## α-quartz silica (space group P3221), Zr–P defect pair (Zr_Si–P_Si), minimum-energy configuration at every charge state
DD-r2SCAN results
remark: not checked against measurements
relaxation volume in charge state +1 with the Fermi level at the valence band maximum: 13.0 Å^3
relaxation volume (charge state +1, electron reservoir at the CBM): 33.7 Å^3
dΔE_f/dε for (001) in-plane biaxial strain (positive in tension), q = +1, εF = 0 at the VBM: -50 meV/%
rate of change of the formation energy with uniaxial-stress tensile strain along [100], q = +1, Fermi energy at the valence band edge, lowest value over orientations: -63 meV/%
max. dE_f/dε over orientations (uniaxial stress ∥ [100], tensile ε > 0, q = +1, EF = E_VBM): 55 meV/%

## zinc-blende boron arsenide, Ti in an interstitial position (Ti_i), in the energetically most favorable arrangement on its migration route
r²SCAN results
remark: not checked against measurements
relaxation volume in charge state +1 with the Fermi level at the valence band maximum: 17.7 Å^3
relaxation volume (charge state +1, electron reservoir at the CBM): 16.6 Å^3

## wurtzite AlN (space group P63mc), Ca on Al's site next to Ti on Al's site, in its lowest form at each charge
DD-r2SCAN results
remark: not checked against measurements
relaxation volume in charge state -1 with the Fermi level at the valence band maximum: 17.6 Å^3
relaxation volume (charge state -1, electron reservoir at the CBM): 10.6 Å^3
dΔE_f/dε for (001) in-plane biaxial strain (positive in tension), q = -1, εF = 0 at the VBM: -570 meV/%
rate of change of the formation energy with uniaxial-stress tensile strain along [100], q = -1, Fermi energy at the valence band edge, lowest value over orientations: -203 meV/%
max. dE_f/dε over orientations (uniaxial stress ∥ [100], tensile ε > 0, q = -1, EF = E_VBM): -202 meV/%

## zinc-blende AlAs (space group F-43m), C on As's site next to Si on Al's site, in its lowest form at each charge
r²SCAN results
remark: not checked against measurements
relaxation volume of the defect with charge 0: -34.6 Å^3
rate of change of formation energy with (001) in-plane biaxial tensile strain at charge 0: 172 meV/%
strain derivative of the defect formation energy for uniaxial stress along [110] (tensile strain positive), charge state 0, minimum over defect orientations: 80 meV/%
strain derivative of the defect formation energy for uniaxial stress along [110] (tensile strain positive), charge state 0, maximum over defect orientations: 89 meV/%

## diamond (carbon), Be–Al defect pair (Be_C–Al_C), minimum-energy configuration at every charge state
DD-r2SCAN results
relaxation volume in charge state +1 with the Fermi level at the valence band maximum: 9.3 Å^3
relaxation volume (charge state +1, electron reservoir at the CBM): 10.2 Å^3
dΔE_f/dε for (001) in-plane biaxial strain (positive in tension), q = +1, εF = 0 at the VBM: -487 meV/%
rate of change of the formation energy with uniaxial-stress tensile strain along [110], q = +1, Fermi energy at the valence band edge, lowest value over orientations: -320 meV/%
max. dE_f/dε over orientations (uniaxial stress ∥ [110], tensile ε > 0, q = +1, EF = E_VBM): -161 meV/%

## bixbyite indium oxide (space group Ia-3), W–C defect pair (W_In–C_O), minimum-energy configuration at every charge state
DD-r2SCAN results
remark: not checked against measurements
relaxation volume in charge state +1 with the Fermi level at the valence band maximum: -1.0 Å^3
relaxation volume (charge state +1, electron reservoir at the CBM): 4.7 Å^3
dΔE_f/dε for (001) in-plane biaxial strain (positive in tension), q = +1, εF = 0 at the VBM: 12 meV/%
rate of change of the formation energy with uniaxial-stress tensile strain along [110], q = +1, Fermi energy at the valence band edge, lowest value over orientations: -13 meV/%
max. dE_f/dε over orientations (uniaxial stress ∥ [110], tensile ε > 0, q = +1, EF = E_VBM): 21 meV/%

## cubic yttrium oxide, vacancy–Ca defect pair (V_O–Ca_Y), minimum-energy configuration at every charge state
HSE results
remark: not checked against measurements
relaxation volume of the defect with charge 0: 2.6 Å^3

## zinc-blende InP (space group F-43m), P on In's site next to P on In's site, in its lowest form at each charge
HSE results
relaxation volume in charge state -2 with the Fermi level at the valence band maximum: -11.0 Å^3
relaxation volume (charge state -2, electron reservoir at the CBM): -39.4 Å^3
minimum dE_f/dε over defect orientations for biaxial tensile strain in the (001) plane, q = -2, EF at the VBM: -34 meV/%
biaxial strain coefficient of the defect formation energy ((001) plane, tensile positive), highest value over all orientations, charge state -2, Fermi energy at the valence-band edge: 190 meV/%
rate of change of the formation energy with uniaxial-stress tensile strain along [110], q = -2, Fermi energy at the valence band edge, lowest value over orientations: -37 meV/%
max. dE_f/dε over orientations (uniaxial stress ∥ [110], tensile ε > 0, q = -2, EF = E_VBM): 119 meV/%

## IrSi (space group Pnma), Ar migration by the interstitial mechanism, on the way Ar takes a site of Si and pushes that atom out, at the highest saddle for diffusion along [010], Ar next to 3 Ir and 4 Si, host Si displaced off the lattice sites
r²SCAN results
remark: rough, from a coarse k-mesh
defect relaxation volume: 23.4 Å^3

## sinoite (disilicon dinitride oxide), C–B defect pair (C_N–B_Si), minimum-energy configuration at every charge state
HSE results
remark: not checked against measurements
relaxation volume of the defect with charge 0: -9.7 Å^3
rate of change of formation energy with (001) in-plane biaxial tensile strain at charge 0: 223 meV/%
strain coefficient of the formation energy for uniaxial stress along [100], tension positive, charge state q = 0: 153 meV/%

## GaAs (gallium arsenide), Ag in an interstitial position (Ag_i), in the energetically most favorable arrangement on its migration route
GGA-PBEsol results
remark: a rival form or path lies close; the same calculation in r2SCAN missed its lab check
relaxation volume in charge state +1 with the Fermi level at the valence band maximum: 17.5 Å^3
relaxation volume (charge state +1, electron reservoir at the CBM): 34.6 Å^3

## ZnTe (zinc telluride), vacancy–P defect pair (V_Zn–P_Te), minimum-energy configuration at every charge state
r²SCAN results
remark: the pair may not be bound; not checked against measurements
relaxation volume in charge state -2 with the Fermi level at the valence band maximum: -26.9 Å^3
relaxation volume (charge state -2, electron reservoir at the CBM): -59.2 Å^3
dΔE_f/dε for (001) in-plane biaxial strain (positive in tension), q = -2, εF = 0 at the VBM: 76 meV/%
slope of defect formation energy vs. tensile strain, uniaxial stress along [110], charge -2, Fermi level at the valence band edge: 38 meV/%

## CoSi (cobalt monosilicide) (space group P213), S in an interstitial position (S_i), competing low-energy geometry with off-lattice host Co, S coordination: 3 Co + 2 Si, d(S–nearest ideal Co site) = 0.85 Å
r²SCAN results
remark: rough, from a coarse k-mesh
defect relaxation volume: 23.3 Å^3

## CaF2 (calcium fluoride) (space group Fm-3m), Ag in an interstitial position (Ag_i), in the energetically most favorable arrangement on its migration route
GGA-PBEsol results
remark: depends on the cell's size; not checked against measurements
relaxation volume in charge state +1 with the Fermi level at the valence band maximum: 16.9 Å^3
relaxation volume (charge state +1, electron reservoir at the CBM): 27.8 Å^3

## HfO2 (hafnium oxide) (space group Pca21), Y–Mg defect pair (Y_Hf–Mg_Hf), minimum-energy configuration at every charge state
HSE results
remark: not checked against measurements
relaxation volume of the defect with charge 0: 7.7 Å^3

## cuprite (cuprous oxide), vacancy–Cl defect pair (V_O–Cl_O), minimum-energy configuration at every charge state
HSEsol results
remark: not checked against measurements
relaxation volume in charge state +1 with the Fermi level at the valence band maximum: 0.9 Å^3
relaxation volume (charge state +1, electron reservoir at the CBM): 4.6 Å^3
minimum dE_f/dε over defect orientations for biaxial tensile strain in the (001) plane, q = +1, EF at the VBM: -3 meV/%
biaxial strain coefficient of the defect formation energy ((001) plane, tensile positive), highest value over all orientations, charge state +1, Fermi energy at the valence-band edge: 1 meV/%
rate of change of the formation energy with uniaxial-stress tensile strain along [110], q = +1, Fermi energy at the valence band edge, lowest value over orientations: -6 meV/%
max. dE_f/dε over orientations (uniaxial stress ∥ [110], tensile ε > 0, q = +1, EF = E_VBM): 4 meV/%

## zinc-blende SiGe (space group F-43m), W in an interstitial position (W_i), chemically ordered alloy, most stable configuration on the diffusion path
HSE results
remark: not checked against measurements
relaxation volume of the defect with charge 0: 4.3 Å^3

## BN (space group F-43m), interstitial Pd, in the lowest form on its migration path
r²SCAN results
remark: not checked against measurements
relaxation volume of the defect with charge 0: 22.8 Å^3

## cassiterite (tin dioxide), Ca-for-Sn substitution (Ca_Sn), minimum-energy configuration at every charge state
HSE results
remark: not checked against measurements
relaxation volume in charge state -2 with the Fermi level at the valence band maximum: 12.4 Å^3
relaxation volume (charge state -2, electron reservoir at the CBM): -5.2 Å^3
dΔE_f/dε for (001) in-plane biaxial strain (positive in tension), q = -2, εF = 0 at the VBM: -185 meV/%
slope of defect formation energy vs. tensile strain, uniaxial stress along [100], charge -2, Fermi level at the valence band edge: -39 meV/%

## ZnO (zinc oxide), S–N defect pair (S_O–N_O), minimum-energy configuration at every charge state
r²SCAN results
remark: not checked against measurements
relaxation volume in charge state +1 with the Fermi level at the valence band maximum: 14.5 Å^3
relaxation volume (charge state +1, electron reservoir at the CBM): 16.1 Å^3
dΔE_f/dε for (001) in-plane biaxial strain (positive in tension), q = +1, εF = 0 at the VBM: -61 meV/%
rate of change of the formation energy with uniaxial-stress tensile strain along [100], q = +1, Fermi energy at the valence band edge, lowest value over orientations: -80 meV/%
max. dE_f/dε over orientations (uniaxial stress ∥ [100], tensile ε > 0, q = +1, EF = E_VBM): 72 meV/%

## Si (silicon), Te–Bi defect pair (Te_Si–Bi_Si), minimum-energy configuration at every charge state
r²SCAN results
remark: the pair may not be bound
relaxation volume in charge state +3 with the Fermi level at the valence band maximum: 29.9 Å^3
relaxation volume (charge state +3, electron reservoir at the CBM): 21.4 Å^3
dΔE_f/dε for (001) in-plane biaxial strain (positive in tension), q = +3, εF = 0 at the VBM: -229 meV/%
rate of change of the formation energy with uniaxial-stress tensile strain along [110], q = +3, Fermi energy at the valence band edge, lowest value over orientations: -115 meV/%
max. dE_f/dε over orientations (uniaxial stress ∥ [110], tensile ε > 0, q = +3, EF = E_VBM): -100 meV/%

## MgO (magnesium oxide), Be in an interstitial position (Be_i), in the energetically most favorable arrangement on its migration route
r²SCAN results
remark: not checked against measurements
relaxation volume in charge state +2 with the Fermi level at the valence band maximum: 11.5 Å^3
relaxation volume (charge state +2, electron reservoir at the CBM): 31.1 Å^3

## HfZrO4 (HZO) (space group Pc), Ta–Mg defect pair (Ta_Hf–Mg_Hf), ordered alloy, ground-state structure in each charge state
HSE results
remark: not checked against measurements
relaxation volume of the defect with charge 0: -2.1 Å^3

## zircon-type ZrSiO4, N–La defect pair (N_O–La_Zr), minimum-energy configuration at every charge state
r²SCAN results
remark: the spin is unsure; not checked against measurements
relaxation volume of the defect with charge 0: 19.7 Å^3